DFT results

compound & symmetry & case & theory & remark & result \\
\hline
TiSTe & P-6m2 & - & DFT-HSE06 & - & computed band gap E_g 0.00 eV \\
Pd2RhIn3 & P-3m1 & - & DFT-r2SCAN & - & crystal density 10.68 g cm⁻³; mean nearest-neighbor separation 2.791 Å; lattice parameter a 4.596 Å; c-axis lattice parameter 5.609 Å; mean distance d_avg of the 8 nearest atoms from the Rh site 2.806 Å \\
antiperovskite Sr3SnO & Pm-3m & -1.6% uniaxial deformation along [001] & MACE-MPA-0+D3(BJ) (machine-learned potential) & - & strain energy 1.881 meV per atom; tension-positive uniaxial stress -1.444 GPa \\
Ti2VSn & P4/mmm & - & PET-OMat-S (machine-learned potential) & without LO-TO splitting & ω_max(Γ) 262 cm^-1 \\
Mg2Cd3Se5 & R-3m & - & GW (G0W0 from r2SCAN) & - & computed min. direct gap 1.246 eV \\
BeCd4STe4 & Imm2 & - & N12 & - & average volume per atom 29.6 Å^3/atom \\
Tl2H2I3Br & Fmm2 & -0.5% biaxial strain in the (001) plane & PET-MAD-S 1.6 (machine-learned potential) & without LO-TO splitting & ω_max(Γ) 1288 cm^-1 \\
Be3N2 & P63/mmc & - & PET-OMAD-S (machine-learned potential) & - & isotropic shear modulus μ (Hill approximation) 173.4 GPa; VRH-averaged elastic modulus E 411.9 GPa; elastic tensor component C11 472.4 GPa; elastic tensor component C12 137.1 GPa; elastic tensor component C13 81.04 GPa; elastic tensor component C33 442.6 GPa \\